Calculated properties

Task: estimate the ωB97M-V//ωB97X-D3(BJ) result for the gas-phase dissociative ionization e⁻ + n-Si4H10 → SiH3SiH2SiH2⁺ + SiH3 + 2 e⁻ (parent molecule: tetrasilane) (remark: not checked against measurements).
Answer: thermodynamic threshold (T = 0 K) 9.96 eV

Q: What does ωB97M-V//ωB97X-D3(BJ) give for the gas-phase dissociation InF3(py) → InF3 + pyridine (py: pyridine) (remark: not checked against measurements)?
A: The energy required to break the bond at T = 0 K is 1.59 eV.

Q: What does HSE give for Si-site Sn in free-standing WSi$_2$N$_4$ single layer (remark: such sites, shapes and spins missed their lab check)?
A: The overall spin moment when the charge is 0 is 0.0 μ_B, the Sn–N bond length to the nearest neighbor (q = 0) is 1.98 Å, the Bader charge of Sn for the defect in charge state 0 is 2.17 e, the overall spin moment when the charge is -1 is 1 μ_B, the Sn–N bond length to the nearest neighbor (q = -1) is 2.18 Å and the Bader charge of Sn for the defect in charge state -1 is 1.27 e.

Q: What does DD-r2SCAN give for an Ag dopant on a Hf site in monoclinic hafnia (net spin 1 μB at charge +2 and 0 μB at charge +1, in a metastable form at charge +1) (remark: such values missed their lab check)?
A: The effective phonon energy ħΩ in charge state +2, along the +2/+1 configuration coordinate is 27 meV, the relaxation energy in charge state +1, from the equilibrium geometry of charge state +2 is 1.23 eV, the Huang–Rhys S of the final charge state +1 after a vertical transition at the geometry of charge state +2 is 36, the effective phonon energy ħΩ in charge state +1, along the +2/+1 configuration coordinate is 30 meV and the PL band width W(0 K) for electron capture by the +2 state is 0.53 eV.

Task: estimate the r²SCAN result for an O vacancy in alpha-quartz germania [P3$_1$21, trigonal] (in its lowest form at each charge) (remark: not checked against measurements).
Answer: (0/2+) level relative to the valence band maximum 1.64 eV, pressure dependence of the (+2/0) level above E$_V$, d(E$_T$ − E$_V$)/dP 13 meV/GPa and pressure coefficient of the depth of the (+2/0) charge transition level below the conduction band edge 28 meV/GPa

Q: What does r²SCAN give for a Ga atom (bonded to 5 O; 3.32 Å from the defect) at interstitial H (charge -1; as H on metal; nearest metals Zn at 1.7 Å, Zn at 1.8 Å, In at 2.1 Å, In at 3.1 Å and In at 3.3 Å) in amorphous In-Ga-Zn oxide (In:Ga:Zn = 2:1:1) (remark: such values missed their lab check; a learned potential made the glass; usually not the lowest form at this charge)?
A: The ⁷¹Ga C_Q is 10.8 MHz and the asymmetry parameter η of the electric field gradient tensor is 0.64.

Q: What does r2SCAN+rVV10 give for a surface N atom (bonded to 2 Si, and to Ga of the adsorbate; 0.4 Å below the adsorbate-free surface's top heavy atom; one of 3 alike) beside reacted GaMe3 (split into Ga (on N) and 3 × CH3 (on Si)) on bare (0001) face of beta-Si$_3$N$_4$ (coverage 0.67 per nm²) (remark: the surface is metastable, as it has a lower form; other products may be lower)?
A: The smallest bond length d(N–Si) is 1.73 Å, the max. N-Si bond distance is 1.74 Å and the nitrogen–gallium bond distance to the adsorbate is 1.93 Å.

Q: What does transition-state theory on HSE06-D3(BJ)//r2SCAN+rVV10 give for the reaction N-H* + MoCp2H2 → N-MoH2(C5H5)* + CpH (MoCp2H2 = bis(cyclopentadienyl)dihydridomolybdenum) on AlN(0001) with three NH$_2$ and one NH$_3$ per four surface Al atoms (1.00 nm² cell, gas at 10 Pa) (remark: r2SCAN+rVV10 missed its lab check on sticking probabilities; other bonds change too; the polar slab has an unscreened field)?
A: The log10 of the backward rate constant (s⁻¹) at 250 °C is 5.1.

Q: What does r²SCAN give for an O atom (bonded to 1 In and 3 Zn at 1.91 to 2.28 Å) in amorphous In-Ga-Zn oxide (In:Ga:Zn = 3:1:1) (defect-free, quenched sample 1) (remark: such values missed their lab check; a learned potential made the glass; the sign means little, as η is near 1)?
A: The ¹⁷O C_Q is 2.83 MHz and the asymmetry parameter η of the electric field gradient tensor is 0.91.

Task: estimate the GGA-PBEsol result for the Ru monomer at an A step (square microfacet) on Ru(0001), with Cu at every third edge site (remark: the added element's arrangement is assumed).
Answer: nearest-neighbour distance to Ru at the foot of the step 2.44 Å, Bader partial charge at the base of the step -0.04 e and absolute Hirshfeld spin moment at the foot of the step 0.00 μ_B

Task: estimate the ωB97M-V/SMD//B3LYP-D4 result for hydrolytic Si–N scission mediated by aqueous HF in a Si(NH$_2$)$_2$F-NHSiH$_3$ cluster representing silicon nitride (3 further explicit waters, etchant at 1 mol/L, associative path) (remark: this method missed its lab check).
Answer: Int3 adduct free energy vs. free reactants (25 °C) -44.1 kJ mol⁻¹, Gibbs energy change from the isolated reactants to the fourth transition state (silicon–oxygen bond formation) at 25 °C -32.9 kJ mol⁻¹, G(INT4, adduct) − G(separated reactants) at 25 °C -33.3 kJ mol⁻¹, ΔG(TS5) vs. separated reactants (2 H transfers, 25 °C) -24.0 kJ mol⁻¹, free-energy difference at 25 °C (fifth intermediate, an adduct, minus separated reactants) -36.3 kJ mol⁻¹ and Gibbs energy of the sixth transition state relative to the separated reactants (2 H transfers, 25 °C) -21.5 kJ/mol

Task: estimate the rev-vdW-DF2//r2SCAN+rVV10 result for the reaction ZrCl* + F* + SiCl4(g) → ZrCl2* + SiFCl3(g) at a top Zr atom (originally bonded to 6 F) on β-phase ZrF$_4$($\bar{1}$11) (1.80 nm² cell) (remark: not checked against measurements).
Answer: reaction energy of the ligand uptake step 0.04 eV

Task: estimate the RPBE result for an Ag dopant on a Ni site in B2 nickel monoaluminide [Pm$\bar{3}$m, cubic] (remark: not checked against measurements).
Answer: relaxation volume 8.7 Å3, biaxial strain coefficient of the formation energy, (001) plane, tensile strain positive -56 meV/% and strain derivative of the defect formation energy under uniaxial tension along [100] -17 meV/%

Q: What does HISS give for an O vacancy with added NH near the interface of amorphous SiO2 on amorphous InGaZnO4 (model 2) (2.3 Å into the amorphous InGaZnO4 from interface 1) (remark: one site in one model; a metastable level in HSE06; the glass itself may hold the carrier; the passivant doesn't stay bonded at the defect; includes a wider rearrangement of the stack; the same calculation in HSE06 missed its lab check)?
A: The Fermi level above the amorphous InGaZnO$_4$ VBM at which charge states +2 and +1 have equal formation energy is 2.64 eV.

Task: estimate the LAK ΔSCF on r2SCAN geometries result for an O atom (of a hydroxyl; neighbours Ga at 1.95 Å (which has 3 O), Zn at 2.26 Å (4 O), In at 2.35 Å (5 O); H at 1.022 Å; 1.02 Å from the defect) at interstitial H (charge -1; as a hydroxyl; nearest metals Zn at 2.3 Å, Ga at 2.3 Å, Zn at 2.6 Å, Zn at 2.7 Å and In at 2.7 Å) in amorphous indium gallium zinc oxide with an atomic ratio of In:Ga:Zn = 4:2:3 (remark: a learned potential made the glass; metals trap two of the electrons, and in HSE06 such forms are almost never as stable as charge +1; without the cell's charged background, about 0.2 eV higher per unit of positive charge).
Answer: core-electron binding energy shift ΔCEBE of O 1s from the O mean in the defect-free film 0.76 eV

Task: estimate the HSE06-D3(BJ)//r2SCAN+rVV10 result for the etch step (*Ge)2(*GeH)GeH + H2O(g) + H2O(g) → (*Ge)(*GeH)GeH(OH) + *GeH + H2O(g) (H2O breaking the Ge-Ge back bond, with a second H2O as the proton's relay) on Ge(100)-2×1 with the dangling bond of every dimer atom saturated by one H (1.28 nm² cell) (remark: r2SCAN+rVV10 missed its lab check on barriers).
Answer: energy barrier from the adsorbed reactants to the transition state 2.07 eV, transition-state energy relative to the separated reactants 1.47 eV, backward activation energy E$_a$,b (adsorbed products as reference) 1.00 eV and max(E$_{later}$ − E$_{earlier}$) over all pairs of states on the reaction pathway, desorption included 2.07 eV

Q: What does LAK on r2SCAN geometries give for an In atom (bonded to 6 O; 3.43 Å from the defect) at interstitial H (charge -1; as H on metal; nearest metals Zn at 1.7 Å, Ga at 1.9 Å, In at 3.0 Å, In at 3.3 Å and Zn at 3.4 Å) in amorphous InGaZnO4 (remark: such values missed their lab check, which had only other elements; a learned potential made the glass; usually not the lowest form at this charge)?
A: The C_Q (e²qQ/h) of ¹¹⁵In is 180 MHz.

Q: What does transition-state theory on PBE0-D3(BJ) on r2SCAN+rVV10 geometries give for one H2O molecule in amorphous SiO$_2$ (densified) (remark: not checked against measurements; the glass is a bond-switching model; uncertain by an order of magnitude or more; a real film may be far more permeable; in some cells a lower path may be missing)?
A: The 5-cell median of log₁₀ permeability at 200 °C in the dilute limit, with permeability in mol·m/(m²·s·Pa) is -25.0, the 5-cell median of log₁₀ permeability at 400 °C in the dilute limit, with permeability in mol·m/(m²·s·Pa) is -22.2 and the 5-cell median of log₁₀ permeability at 900 °C in the dilute limit, with permeability in mol·m/(m²·s·Pa) is -19.1.

Q: What does HSE06-D3(BJ)//r2SCAN+rVV10 give for the etch step (*Si)2(*SiH)SiH + F2(g) → (*Si)2SiHF + *SiHF (F2 breaking the Si-Si dimer bond; doped with P; P in place of a subsurface Si, two bonds from the site) on Si(100) 2×1 with both atoms of every dimer bearing one H (1.18 nm² cell) (remark: not checked against measurements)?
A: The energy of reaction, separated reactants to product is -7.50 eV.

Q: What does r²SCAN give for a Co dopant on a B site in c-boron arsenide (charge -1, 3 unpaired electrons)?
A: The d(Co–As) for the 4 closest As atoms is 2.22 Å and the radial force constant k$_r$ between Co and each of its 4 nearest As neighbours is 11.5 eV/Å².

Q: What does r2SCAN+rVV10 give for a polar o-phase (Pca21) ZrO$_2$ (110) film with 8 layers of metal ions and vacuum on both sides (polar axis c, with 1 × (O added as a peroxide) on each face per 37 Å² cell) (remark: the same calculation in HSE06 missed its lab check; the k-mesh can miss a band edge)?
A: The ionisation energy from the bulk band edge (mean of both faces) is 6.63 eV.

Q: What does r2SCAN+rVV10//rev-vdW-DF2 give for the reaction HI* → H* + I* on Si-terminated HfSi(210) (axes b < c < a) (remark: not checked against measurements)?
A: The reaction energy with each species adsorbed separately is -1.39 eV.

Task: estimate the transition-state theory on ωB97M-V//r2SCAN+rVV10 result for H2 adsorbed on a full inhibitor layer of butylphosphonic acid (bound by BuPO3H2 + OH* → PC4H10O3* + H2O; 3.4 per nm²) on non-crystalline TiO$_2$ with 4.1 surface OH groups per square nanometer (1.46 nm² cell, gas at 10 Pa) (remark: r2SCAN+rVV10 missed its lab check on layers' densities and losses; one patch of a glass that a learned potential made).
Answer: log10(equilibrium coverage) of the molecularly adsorbed species at 250 °C, as a fraction of sites and with reactions neglected -6.8

Task: estimate the scalar-relativistic LDA result for a single gas-phase pair of neutral Cl and Cd atoms (lowest electronic state found, relative to the separate atoms) (remark: not checked against measurements).
Answer: interaction energy at a separation of 2.2 Å -2.318 eV

Task: estimate the PBEsol on r2SCAN+rVV10 geometries result for perovskite SmScO3 (stress-free, space group Pnma, pseudocubic axes a ≤ b ≤ c) (remark: this method missed its lab check).
Answer: ε$_∞$,aa 4.73, ε$_∞$ (E ∥ b) 4.98 and high-frequency relative permittivity parallel to the c axis 4.98

Q: What does CCSD(T)//PBE0-D3(BJ) give for the gas-phase reaction TeH(NEtMe) → TeH(NHMe) + C2H4 (remark: not checked against measurements)?
A: The enthalpy change of the reaction at 298 K is 80.1 kJ mol⁻¹.

Task: estimate the rev-vdW-DF2 result for Mo/N-terminated β-Mo$_2$N(001) with adsorbed MoNF (remark: this method missed its lab check).
Answer: formation energy (reference phases: Mo(s), HF(g), NH$_3$(g), H$_2$(g)) -0.83 eV

Q: What does scalar-relativistic CCSD(T) give for an isolated pair of neutral Mo and Sn atoms (lowest electronic state found, relative to the separate atoms) (remark: not checked against measurements)?
A: The interaction energy at a separation of 1.6 Å is 20.49 eV, the interaction energy at a separation of 1.8 Å is 7.715 eV, the interaction energy at a separation of 2 Å is 2.078 eV, the interaction energy at a separation of 2.2 Å is -0.213 eV and the interaction energy at a separation of 2.4 Å is -1.087 eV.

Q: What does r²SCAN give for (O$_2$)_i in amorphous In–Ga–Zn–O (In:Ga:Zn = 3:2:1) (mean over sites beside voids) (remark: a learned potential made the glass; not checked against measurements, and a related check on crystals missed)?
A: The effective correlation energy U_eff is 0.20 eV.

Q: What does B2GP-PLYP-D3(BJ)//ωB97X-D3(BJ) give for SO⁺ formation from gas-phase S(O)H (e⁻ + S(O)H → SO⁺ + H + 2e⁻) (remark: not checked against measurements)?
A: The thermodynamic threshold (T = 0 K) is 12.65 eV.

Task: estimate the r2SCAN + SOC result for Mg2Rh5GeB2 [P4/mbm] (r2SCAN structure).
Answer: ballistic conductance per unit area across the (001) plane 0.301 ×10¹⁵ S/m², ballistic conductance per unit area across the (100) plane 0.217 ×10¹⁵ S/m², ballistic conductance per unit area across the (110) plane 0.217 ×10¹⁵ S/m², ballistic conductance per unit area across the (101) plane 0.294 ×10¹⁵ S/m² and ballistic conductance per unit area across the (111) plane 0.289 ×10¹⁵ S/m²

Task: estimate the ωB97X-D3(BJ) result for MoO$_2$Cl$_2$ + SiH$_3$ → MoO$_2$Cl + SiH$_3$Cl (abstraction, gas phase).
Answer: Mo Hirshfeld charge (first product) 0.86 e, length of the newly formed Si–Cl bond in the second product 2.05 Å, Mayer bond order (MBO) of the newly formed Si–Cl bond in the second product 1.13 and partial atomic charge of silicon in the second product (Hirshfeld method) 0.34 e